With the study of a defect in HSE06 (with r²SCAN+rVV10's lattice and size correction), we obtain for antisite Se on the Bi sublattice in tetradymite-type Bi₂TeSe₂ a defect's donor level by HSE06, below the conduction-band bottom of 0.57 eV, a defect's acceptor level by HSE06, above the valence-band top of 0.60 eV and a defect's deepest level by HSE06, from the nearer band edge of 0.57 eV.
Calculations on substitutional Se on the As site in Cd₂Ge₂As₃P (space group C2) with a hydrogen-like model (on r²SCAN+rVV10's band mass) (remark: a hydrogen-like estimate) yield a defect's donor level by HSE06, below the conduction-band bottom of 0.00 eV and a defect's deepest level by HSE06, from the nearer band edge of 0.00 eV.
With the study of a defect in HSE06 (with r²SCAN's lattice and size correction), we obtain for substitutional Ta on the Sn site in Ti₃Sn₂O₁₀ (space group Cmm2) a defect's donor level by HSE06, below the conduction-band bottom of 0.36 eV and a defect's deepest level by HSE06, from the nearer band edge of 0.36 eV.
Calculations on substitutional K on the Ba site in BaSrTi₂O₆ (space group I4mm) with the study of a defect in HSE06 (with r²SCAN's lattice and size correction) yield a defect's donor level by HSE06, below the conduction-band bottom of 2.95 eV, a defect's acceptor level by HSE06, above the valence-band top of 0.44 eV and a defect's deepest level by HSE06, from the nearer band edge of 0.44 eV.
Calculations on P on Si's site in Be2GeSiAs4 (space group I-4) with a hydrogen-like model (on r²SCAN's band mass) (remark: a hydrogen-like estimate) yield a defect's donor level by HSE06, below the conduction-band bottom of 0.03 eV and a defect's deepest level by HSE06, from the nearer band edge of 0.03 eV.
Calculations on substitutional Sb on the Hf site in Hf₃ZrO₈ (space group P1) with the study of a defect in HSE06 (with r²SCAN's lattice and size correction) yield a defect's donor level by HSE06, below the conduction-band bottom of 2.57 eV, a defect's acceptor level by HSE06, above the valence-band top of 3.24 eV and a defect's deepest level by HSE06, from the nearer band edge of 2.57 eV.
With the study of a defect in HSE06 (with r²SCAN's lattice and size correction), we obtain for substitutional Zn on the Si site in 24R-SiC (space group R3m) a defect's donor level by HSE06, below the conduction-band bottom of 2.50 eV, a defect's acceptor level by HSE06, above the valence-band top of 0.78 eV and a defect's deepest level by HSE06, from the nearer band edge of 1.26 eV.
Calculations on substitutional As on the Zr site in monoclinic ZrO₂ (space group P2₁/c) with the study of a defect in HSE06 (with r²SCAN's lattice and size correction) yield a defect's donor level by HSE06, below the conduction-band bottom of 2.92 eV, a defect's acceptor level by HSE06, above the valence-band top of 2.33 eV and a defect's deepest level by HSE06, from the nearer band edge of 2.33 eV.
Calculations on substitutional Mo on the Zn site in MgZnSeS (space group P3m1) with the study of a defect in HSE06 (with r²SCAN's lattice and size correction) yield a defect's donor level by HSE06, below the conduction-band bottom of 0.87 eV, a defect's acceptor level by HSE06, above the valence-band top of 2.20 eV and a defect's deepest level by HSE06, from the nearer band edge of 0.93 eV.
Calculations on substitutional Ti on the Bi site in Bi₁₀Mo₃O₂₄ (space group C2) with the study of a defect in HSE06 (with r²SCAN's lattice and size correction) yield a defect's donor level by HSE06, below the conduction-band bottom of 0.76 eV, a defect's acceptor level by HSE06, above the valence-band top of 3.27 eV and a defect's deepest level by HSE06, from the nearer band edge of 0.76 eV.
With the study of a defect in HSE06 (with r²SCAN's lattice and size correction), we obtain for Mn on Ca's site in rock-salt CaO (space group Fm-3m) a defect's donor level by HSE06, below the conduction-band bottom of 3.41 eV and a defect's deepest level by HSE06, from the nearer band edge of 1.90 eV.
With the study of a defect in HSE06 (with r²SCAN's lattice and size correction), we obtain for substitutional vanadium on the Ca site in Ca₂Ge₇O₁₆ (space group P-4b2) a defect's donor level by HSE06, below the conduction-band bottom of 1.99 eV and a defect's deepest level by HSE06, from the nearer band edge of 1.99 eV.
Calculations on Y on Na's site in CsNa2AuS2 (space group Pnnm) with the study of a defect in HSE06 (with r²SCAN+rVV10's lattice and size correction) yield a defect's donor level by HSE06, below the conduction-band bottom of 1.07 eV and a defect's deepest level by HSE06, from the nearer band edge of 1.07 eV.
Calculations on substitutional Ta on the Mo site in BaMo₃O₁₀ (space group P2₁/c) with the study of a defect in HSE06 (with r²SCAN's lattice and size correction) yield a defect's donor level by HSE06, below the conduction-band bottom of 2.18 eV, a defect's acceptor level by HSE06, above the valence-band top of 1.71 eV and a defect's deepest level by HSE06, from the nearer band edge of 1.71 eV.
With the study of a defect in HSE06 (with r²SCAN's lattice and size correction), we obtain for interstitial O in Er4Zr3O12 (space group P-1) (remark: 4f levels left out) a defect's donor level by HSE06, below the conduction-band bottom of 5.08 eV, a defect's acceptor level by HSE06, above the valence-band top of 1.94 eV and a defect's deepest level by HSE06, from the nearer band edge of 1.94 eV.
With the study of a defect in HSE06 (with r²SCAN+rVV10's lattice and size correction), we obtain for substitutional vanadium on the In site in BiInS₃ (space group P2₁/m) a defect's donor level by HSE06, below the conduction-band bottom of 1.85 eV, a defect's acceptor level by HSE06, above the valence-band top of 1.23 eV and a defect's deepest level by HSE06, from the nearer band edge of 0.77 eV.
Calculations on substitutional Mo on the Y site in Ba₂Y₂O₅ (space group C2/m) with the study of a defect in HSE06 (with r²SCAN's lattice and size correction) yield a defect's donor level by HSE06, below the conduction-band bottom of 1.17 eV and a defect's deepest level by HSE06, from the nearer band edge of 1.69 eV.
Calculations on substitutional Cu on the Zn site in olivine-type Er₂ZnS₄ with the study of a defect in HSE06 (with r²SCAN's lattice and size correction) (remark: 4f levels left out) yield a defect's donor level by HSE06, below the conduction-band bottom of 3.27 eV, a defect's acceptor level by HSE06, above the valence-band top of 0.88 eV and a defect's deepest level by HSE06, from the nearer band edge of 0.88 eV.
With the study of a defect in HSE06 (with r²SCAN's lattice and size correction), we obtain for substitutional Hf on the Ba site in BaTi₆O₁₃ (space group P-1) a defect's donor level by HSE06, below the conduction-band bottom of 0.17 eV and a defect's deepest level by HSE06, from the nearer band edge of 0.84 eV.
Calculations on substitutional O on the N site in YScN₂ (space group R-3m) with a hydrogen-like model (on r²SCAN's band mass) (remark: a hydrogen-like estimate) yield a defect's donor level by HSE06, below the conduction-band bottom of 0.00 eV and a defect's deepest level by HSE06, from the nearer band edge of 0.00 eV.
Calculations on H at an interstitial site in HgGa₄Sb₄Te (space group R3m) with a hydrogen-like model (on r²SCAN's band mass) (remark: a hydrogen-like estimate) yield a defect's donor level by HSE06, below the conduction-band bottom of 0.00 eV and a defect's deepest level by HSE06, from the nearer band edge of 0.00 eV.
With a hydrogen-like model (on r²SCAN's band mass), we obtain for substitutional Bi on the Zn site in ZnIn₂SnP₄ (space group I-42m) (remark: a hydrogen-like estimate) a defect's donor level by HSE06, below the conduction-band bottom of 0.01 eV.
Calculations on W on Ta's site in BaTa2O6 (space group P-31m) with the study of a defect in HSE06 (with r²SCAN's lattice and size correction) yield a defect's donor level by HSE06, below the conduction-band bottom of 2.25 eV, a defect's acceptor level by HSE06, above the valence-band top of 4.51 eV and a defect's deepest level by HSE06, from the nearer band edge of 2.25 eV.
With the study of a defect in HSE06 (in r²SCAN's lattice), we obtain for Mg at an interstitial site in AgPS (space group Pnma) a defect's donor level by HSE06, below the conduction-band bottom of 0.40 eV and a defect's deepest level by HSE06, from the nearer band edge of 0.40 eV.